Calculated properties

crystal  system  method  remark  result
*AlClF → *AlCl + *F on the Al/Co-terminated CoAl(110) facet  -  harmonic transition-state theory on rev-vdW-DF2  this method missed its lab check on barriers  log10(k1/s⁻¹), forward step, T = 200 °C 5.7; log10(k1/s⁻¹), forward step, T = 300 °C 6.9; log10(k1/s⁻¹), forward step, T = 400 °C 7.8; log10 of the reverse rate constant in s⁻¹ at 300 °C, per site at unit coverages 11.7
Si0.5Ge0.5(100)-(2×1):H with one H per dimer atom  C atom (in C7H7O; bonded to H and 2 C; one of 5 alike) of reacted benzaldehyde (turned into C7H7O (with H from the slab, on Si)), coverage 0.82 per nm²  PBEsol ΔSCF on r²SCAN+rVV10 geometries  not checked against measurements; one random arrangement of the alloy; other products may be lower  core-level C 1s binding-energy shift (relative to C bonded to H and 2 C in gaseous benzaldehyde, 1.38 and 1.39 Å from its heavy neighbours) -1.56 eV
isolated Rb⁰–Au⁰ atom pair  lowest electronic state found, classical scattering by the repulsive part of the potential, by centre-of-mass energy  scalar-relativistic Hartree-Fock  not checked against measurements  momentum-transfer cross section at 100 eV 5.23 Å²; momentum-transfer cross section at 300 eV 3.38 Å²; momentum-transfer cross section at 1000 eV 1.95 Å²; momentum-transfer cross section at 3000 eV 1.06 Å²
gas-phase dissociative electron attachment e⁻ + CHCl=CHCl → CHClCH + Cl⁻  parent molecule: (Z)-1,2-dichloroethylene  r²SCAN-D4//ωB97X-D3(BJ)  not checked against measurements  thermodynamic energy threshold E_thr at 0 K 0.33 eV
P42/nmc-phase Hf0.5Zr0.5O2 with 6.25% La cation substitution, charge-compensated by vacancies on 1.56% of O sites, plus uncompensated vacancies on another 1.56% of O sites  stress-free, one quasi-random Hf15Zr15La2O62 cell  r²SCAN+rVV10  the tetragonal cell is distorted, and is tetragonal only on average; the cell is held, and may deform if free  mean Born dynamical charge of La 4.32 e; mean Born dynamical charge of Hf 5.31 e; mean Born dynamical charge of Zr 5.21 e; mean Born dynamical charge of O -2.68 e
one Cl atom replacing one O atom in amorphous In-Ga-Zn oxide (In:Ga:Zn atomic ratio 1:1:4)  at an O site originally bonded to Zn at 1.97 Å, Zn at 1.97 Å, In at 2.08 Å, In at 2.48 Å, Fermi level at the conduction band minimum, against ½Cl2 and ½O2  HISS  a learned potential made the glass; not checked against measurements; one site in one model; includes a lasting rearrangement of the glass  E_form, charge state +1 1.48 eV; E_form, charge state -1 2.76 eV
HF on bare tetragonal rutile SnO2(110)  coverage 0.78 per nm², reacted: split into F (on Sn) and H (on O), 1 F-H bond opened  ωB97M-V//r²SCAN+rVV10  not checked against measurements; depends on the slab's thickness  reaction energy for chemisorption from the gas, with reaction at the surface (negative = exothermic) -2.31 eV
a-In-Zn-O (cation ratio In:Zn = 1:3)  Zn atom (bonded to 4 O; 3.56 Å from the defect) at an O vacancy holding two H (charge +2; as one H on metal and a hydroxyl; the missing O was bonded to 3 In and 1 Zn; nearest metals Zn at 2.1 Å, In at 2.1 Å, In at 2.2 Å, In at 2.7 Å and Zn at 2.8 Å)  HSE06 on r²SCAN geometries  such values missed their lab check; a learned potential made the glass  ⁶⁷Zn quadrupolar coupling constant C_Q 20.8 MHz